{"formula": "BiMgNa", "sg": "Cmc2₁", "xc": "HSE06", "calculated band gap [eV]": 0.38}
{"formula": "ScCa₂Si₂", "sg": "P4/mbm", "xc": "r2SCAN", "calculated band gap [eV]": 0.00}
{"formula": "RhSbTe", "sg": "Pca21", "xc": "HSE06", "calculated band gap [eV]": 0.66}
{"formula": "La₂O₈I₂", "sg": "Pca2₁", "xc": "HSE06", "calculated band gap [eV]": 2.79}
{"formula": "K2CoCuH6", "sg": "I4/mmm", "xc": "HSE06", "calculated band gap [eV]": 2.03}
{"formula": "CuSnSbSe3", "sg": "Pmn21", "xc": "r2SCAN", "calculated band gap [eV]": 0.55}
{"formula": "FrH", "sg": "Fm-3m", "xc": "r2SCAN+rVV10", "calculated band gap [eV]": 2.15}
{"formula": "CsSiBr₃", "sg": "P2₁/m", "xc": "HSE06", "calculated band gap [eV]": 3.96}
{"formula": "CuMgLaP₂", "sg": "P3m1", "xc": "HSE06", "calculated band gap [eV]": 1.04}
{"formula": "NH₄BF₄", "sg": "F4̄3m", "xc": "r2SCAN+rVV10", "calculated band gap [eV]": 7.74}
{"formula": "Hg₃As₄O₁₂", "sg": "P3̄1m", "xc": "DD-r2SCANH with spin-orbit coupling", "calculated band gap [eV]": 3.33}
{"formula": "Cu₂LuSe₂I", "sg": "R3̄m", "xc": "HSE06", "calculated band gap [eV]": 2.12}